{"compound": "wurtzite gallium nitride", "system": "boron-on-gallium substitution complexed with a cadmium-on-gallium substitution (B_Ga–Cd_Ga), charge 0, spin 1/2, about C1 symmetry, nucleus: B with 4 N at 1.61 to 1.67 Å, part of the defect, 1.61 Å from the atom with the most spin", "method": "r²SCAN on HSE06 geometries", "remark": "in a test radical the isotropic part was over 25% off the all-electron value", "isotropic hyperfine parameter a for ¹¹B [MHz]": -20.3, "dipolar hyperfine coupling T of ¹¹B (A∥ = a_iso + 2T) [MHz]": 1.54}
{"compound": "HfO2", "space_group": "Pca21", "system": "Sc on Hf's site, net spin 1 μB at charge 0 and 0 μB at charge -1", "method": "HISS", "remark": "the same atoms are lower as another defect; such values missed their lab check", "structural relaxation energy of the q = 0 state from the atomic positions of the q = -1 state [eV]": 1.36, "electron–phonon coupling strength (Huang–Rhys factor) in charge state 0, from the geometry of charge state -1": 39, "effective phonon energy ħΩ in charge state 0, along the 0/-1 configuration coordinate [meV]": 30, "structural relaxation energy of the q = -1 state from the atomic positions of the q = 0 state [eV]": 1.44, "electron–phonon coupling strength (Huang–Rhys factor) in charge state -1, from the geometry of charge state 0": 39, "effective phonon energy ħΩ in charge state -1, along the 0/-1 configuration coordinate [meV]": 32}
{"compound": "hexagonal boron nitride", "system": "nitrogen on the boron site (N_B), using measured cell parameters, net charge +2", "method": "r2SCAN meta-GGA", "remark": "such values missed their lab check", "initial-state ΔBE(N 1s) vs. defect-free crystal (single atom at r = 0.0 Å from defect center) [eV]": 10.34, "N 1s core-electron binding energy shift ΔCEBE referenced to defect-free bulk (initial-state model, mean of 3 atoms at a distance of 1.3 Å from the defect centre) [eV]": 5.62, "N 1s core-electron binding energy shift ΔCEBE referenced to defect-free bulk (initial-state model, mean of 3 atoms at a distance of 2.9 Å from the defect centre) [eV]": 2.31, "N 1s core-electron binding energy shift ΔCEBE referenced to defect-free bulk (initial-state model, mean of 2 atoms at a distance of 3.3 Å from the defect centre) [eV]": 1.16}
{"compound": "OOH on CH2CHCH2-precovered Ir(111) (2.9 CH2CHCH2/nm²)", "system": "in-plane cell area 1.03 nm²", "method": "r²SCAN+rVV10//rev-vdW-DF2", "remark": "the same calculation in rev-vdW-DF2 missed its lab check on clean surfaces; an adsorbed state may be short-lived", "energy of formation from H2O(g) and H2(g) [eV]": 3.28}
{"compound": "zinc blende aluminum arsenide", "space_group": "F-43m", "system": "gold in an interstitial position (Au_i), lowest-energy structure on the migration pathway", "method": "DFT (PBEsol)", "remark": "a rival form or path lies close; not checked against measurements", "lowest principal elastic dipole moment at charge +1 and E_F = E_v (positive sign: defect expands the lattice) [eV]": 7.2, "elastic dipole P_mid (intermediate eigenvalue, positive for outward expansion of the crystal), charge +1, E_F = VBM [eV]": 8.7, "P_1 in the +1 charge state for E_F = E_v (elastic dipole principal values ordered P_1 ≥ P_2 ≥ P_3, positive for dilatation of the crystal) [eV]": 8.7}
{"compound": "bilayer of GaSe-type GaInTe2 (Te-In-Ga-Te from the bottom) on GaSe-type GaInTe2 (Te-Ga-In-Te from the bottom) in AbbA CbbC stacking", "system": "stacking notation starts at the bottom, capitals mark anions", "method": "optB86b-vdW", "remark": "not checked against measurements; sensitive to the choice of valence shells", "total energy relative to AbbA BaaB stacking [meV per unit cell]": -1.60, "interlayer distance between facing atomic planes [Å]": 3.242}
{"compound": "bulk solid phase of InF3", "space_group": "R-3c", "system": "etch reaction InF3(s) + 2 CF3COOH(g) → InF(CF3COO)2(g) + 2 HF(g)", "method": "HSE06-D3(BJ)//r²SCAN+rVV10", "remark": "only r2SCAN+rVV10 has a lab check's verdict", "ΔE_overall per atom removed [eV]": 2.42}
{"compound": "P diffusion along the coincidence interface of Rh(111) with Si-terminated 3C-SiC(111)", "system": "near-coincidence 4:3 cell, rotated through 30°, SiC layer under 0.7% and 0.7% in-plane strain", "method": "RPBE", "remark": "the same calculation in r2SCAN missed its lab check; an idealized interface", "migration barrier of the P_Rh–V_Rh complex in the [-101] direction [eV]": 0.69, "migration barrier of the P_Rh–V_Rh complex in the [1-21] direction [eV]": 0.69, "migration activation energy E_m of interstitial(cy) P parallel to [-101] [eV]": 1.29, "migration activation energy E_m of interstitial(cy) P parallel to [1-21] [eV]": 1.29}
{"compound": "4H-silicon carbide", "system": "boron-on-silicon substitution complexed with a sulfur-on-carbon substitution (B_Si–S_C), 4H polytype, charge 0, spin 1/2, on the hexagonal site of C and the hexagonal site of Si, about Cs symmetry, nucleus: C with 4 Si at 1.84 to 1.89 Å, 1.84 Å from the atom with the most spin", "method": "PBEsol on HSE06 geometries", "remark": "the cell is far too small for this state; sensitive to the k-mesh", "∫(ρ↑ − ρ↓) dV over the atom's Voronoi cell [electrons]": 0.018}
{"compound": "monoclinic ZrO2", "space_group": "P21/c", "system": "Ni on Zr's site, charge +2, spin 1, about C1 symmetry", "method": "DD-PBE0 on HSE06 geometries", "remark": "a lower, rearranged state exists", "spin population summed over all Ni atoms [electrons]": -0.03, "spin population summed over all O atoms [electrons]": 2.09, "spin population summed over all Zr atoms [electrons]": -0.06}
{"compound": "gaseous Fe(CO)5⁻", "system": "doublet, in loosely held pieces, anion of: pentacarbonyliron", "method": "ωB97X-D3(BJ)", "Hirshfeld charge on Fe [e]": -0.16, "net Hirshfeld spin population at the Fe site": 0.82}
{"compound": "amorphous In-Ga-Zn oxide (In:Ga:Zn = 5:1:3)", "system": "In atom (with a share of the trapped electrons; neighbours O at 2.13, 2.17, 2.31 and 2.51 Å; nearest metal In at 2.84 Å; 1.59 Å from the defect) at an O vacancy holding one H (charge -1; as H on metal; the missing O was bonded to 2 In and 2 Zn; nearest metals In at 1.6 Å, In at 2.0 Å, Zn at 2.1 Å, Zn at 3.2 Å and Zn at 3.5 Å)", "method": "r2SCAN meta-GGA", "remark": "not checked against measurements; a learned potential made the glass; metals trap two of the electrons, and in HSE06 such forms are almost never as stable as charge +1; without the cell's charged background, about 0.2 eV higher per unit of positive charge; with the core hole its sign may differ", "ΔE_B(In 1s, initial state) with respect to the pristine-film In average [eV]": 0.61, "initial-state contribution to the In 1s binding energy shift, referenced to the same atom with no defect present [eV]": 0.23}
{"compound": "NH2/NH-terminated β-Si3N4(0001) (6.0 NH2 nm⁻², 6.0 NH nm⁻²)", "system": "band of the C-C stretch of CH2 bonded to C and Ru (mixed with the umbrella of CH3 bonded to C; scissor of CH2 bonded to C and Ru; the higher in wavenumber of 2 such; one mode per cell) at the reacting site after the step Ru(dmbd)(CO)3 → Ru(dmbd)(CO)2* + CO (dmbd = 2,3-dimethylbutadiene), in-plane cell area of 1.5 nm²", "method": "r²SCAN+rVV10", "remark": "the product may have lower forms", "d_avg of the bonds involved in the stretching mode [Å]": 1.445, "interatomic force constant along the bond axis, from the Cartesian Hessian [eV/Å²]": 26.1, "relative weight of the specified vibration in the band [%]": 28}
{"compound": "amorphous InGaZnO4 with 6.9 OH/nm²", "system": "band of the Al-O stretch of O bonded to Al, Ga and In (mixed with the In-O stretch of O bonded to Al, Ga and In; one mode per cell) at the reacting site before the step O-AlMe(OiPr)* + H2O → O-Al(OH)(OiPr)* + CH4 (earlier: AlMe2(OiPr) monomer binds at O-H and loses Me as CH4), in-plane cell area of 1.2 nm²", "method": "r²SCAN+rVV10", "remark": "not checked against measurements; one small patch, and a learned potential made the glass", "per-cell infrared absorption intensity for light polarized normal to the surface [km/mol]": 18}
{"compound": "gas-phase conversion of ZrCl2F2 to ZrClF3 via protonolysis by HF with release of HCl", "method": "transition-state theory with Eckart tunneling on ωB97M-V//ωB97X-D3(BJ)", "remark": "this method missed its lab check on rates; overstated, as the saddle lies below the reactants", "base-10 logarithm of the limiting high-pressure rate constant k_∞ in cm³ molecule⁻¹ s⁻¹ at 100 °C": -12.2, "base-10 logarithm of the limiting high-pressure rate constant k_∞ in cm³ molecule⁻¹ s⁻¹ at 200 °C": -12.4, "base-10 logarithm of the limiting high-pressure rate constant k_∞ in cm³ molecule⁻¹ s⁻¹ at 300 °C": -12.5, "base-10 logarithm of the limiting high-pressure rate constant k_∞ in cm³ molecule⁻¹ s⁻¹ at 400 °C": -12.5}
{"compound": "clean AlN(0001)-(2×2) with Al adatoms", "system": "reaction N2H4(g) → NH2* + NH2* (dissociative adsorption; NH2 goes to the Al adatom and NH2 to the Al rest atom) at an adatom and the nearest rest atom (bare Al and bare Al), A = 1.00 nm² per surface cell", "method": "RPBE//r²SCAN+rVV10", "remark": "not checked against measurements", "overall reaction energy, from the separated reactants to the product [eV]": -4.16}